Simulation summary

When Ag substituting for Ti (site 2 of 3) in ZrTi3Si4 [Pm] (1 in 12) is calculated with PBE, the lattice constant a is 5.123 Å, the lattice constant b is 3.692 Å, the lattice constant c is 6.704 Å, the mean distance from the doped site to its 7 nearest neighbours is 2.719 Å and the change in volume per atom is 1.011 %. We ran r2SCAN on S_P (site 3 of 3) in trigonal ordered AlP0.5As0.5 [#156] (1/12 substitution) and found that its lattice constant a is 3.945 Å, its lattice constant c is 19.25 Å, its mean distance from the doped site to its 4 nearest neighbours is 2.456 Å and its change in volume per atom is -0.326 %. When monoclinic Se [#5] is calculated with PBE (remark: doubtful), the lattice constant a is 7.714 Å and the lattice constant b is 4.450 Å. We ran rev-vdW-DF2 on hexagonal FeVN2Cl2 [#187] and found that its lattice constant a is 3.172 Å and its lattice constant c is 10.54 Å.